a-Al2O3 with a surface OH coverage of 7.2 per nm², reaction O-H* + MoF6 → O-MoF5* + HF at a full inhibitor layer of bis(dimethylamino)dimethylsilane (bound by SiMe2(NMe2)2 + H* → SiC4H12N* + C2H7N; 1.8 per nm²), A = 1.11 nm² per cell by optB88-vdW//r2SCAN+rVV10 (remark: not checked against measurements; one patch of a glass that a learned potential made; the slab has a lower form; the top may be a constrained point on the way into the layer) → shift of the transition-state energy by the inhibitor (inhibited less uninhibited surface, each at its best site) 0.39 eV
a-HfO2 with 6.7 F/nm², reaction MoO2Cl2 → MoO2Cl* + Cl* at a full inhibitor layer of butanethiol (bound by BuSH + F* → C4H9S* + HF; 4.2 per nm²), less one molecule per cell,, A = 1.19 nm² per cell by ωB97M-V//r2SCAN+rVV10 (remark: not checked against measurements; an unconfirmed saddle; one patch of a glass that a learned potential made; the slab has a lower form) → shift of the transition-state energy by the inhibitor (inhibited less uninhibited surface, each at its best site) 0.89 eV
OH-terminated a-MoO3 (4.1 OH/nm²) as a model for molybdenum native oxide, reaction Ru(tmm)(CO)3 → Ru(tmm)(CO)2* + CO (Ru(tmm)(CO)3 = tricarbonyl(trimethylenemethane)ruthenium) at a full inhibitor layer of (dimethylamino)trimethylsilane (bound by SiMe3(NMe2) + H* → SiC3H9* + C2H7N; 2.7 per nm²), A = 1.46 nm² per cell by rev-vdW-DF2//r2SCAN+rVV10 (remark: not checked against measurements; one patch of a glass that a learned potential made) → shift of the transition-state energy by the inhibitor (inhibited less uninhibited surface, each at its best site) 0.79 eV
clean copper (111) surface, reaction Ru(tmm)(CO)3 → Ru(tmm)(CO)2* + CO* (Ru(tmm)(CO)3 = tricarbonyl(trimethylenemethane)ruthenium) at a full inhibitor layer of diethyl sulfide (bound by Et2S → C4H9S* + ½ H2; 2.7 per nm²), less one molecule per cell,, A = 1.48 nm² per cell by r2SCAN+rVV10 (remark: not checked against measurements; the inhibitors move aside, over an unknown barrier) → shift of the transition-state energy by the inhibitor (inhibited less uninhibited surface, each at its best site) 0.07 eV
clean tungsten (110) surface, reaction MoCl5 → MoCl4* + Cl* at a full inhibitor layer of butylsilane (bound by SiH3(nBu) → SiC4H11* + ½ H2; 4.7 per nm²), A = 1.48 nm² per cell by optB88-vdW//r2SCAN+rVV10 (remark: not checked against measurements; other bonds change too; the inhibitors move aside, over an unknown barrier; the top is only an upper limit; the top may be a constrained point on the way into the layer) → shift of the transition-state energy by the inhibitor (inhibited less uninhibited surface, each at its best site) 5.66 eV
clean molybdenum (110) surface, reaction MoF6 → MoF5* + F* at a full inhibitor layer of 3-hexyne (bound by hexyne → C6H9* + ½ H2; 3.3 per nm²), A = 1.54 nm² per cell by optB88-vdW//r2SCAN+rVV10 (remark: not checked against measurements; the top may be a constrained point on the way into the layer) → shift of the transition-state energy by the inhibitor (inhibited less uninhibited surface, each at its best site) 2.23 eV
methyl-functionalized amorphous SiO2 (model of SiOCH) with 2.8 Si-CH3/nm² and 1.4 OH/nm², reaction O-H* + Ru(EtCp)(dmpd) → O-Ru(EtCp)* + Hdmpd (Ru(EtCp)(dmpd) = (2,4-dimethylpentadienyl)(ethylcyclopentadienyl)ruthenium) at a full inhibitor layer of bis(dimethylamino)dimethylsilane (bound by SiMe2(NMe2)2 + H* → SiC4H12N* + C2H7N; 0.7 per nm²), A = 1.45 nm² per cell by rev-vdW-DF2//r2SCAN+rVV10 (remark: not checked against measurements; a spectator ligand has slipped on or left its metal; one patch of a glass that a learned potential made; the slab may have a lower form; the top may be a constrained point on the way into the layer) → shift of the transition-state energy by the inhibitor (inhibited less uninhibited surface, each at its best site) 0.68 eV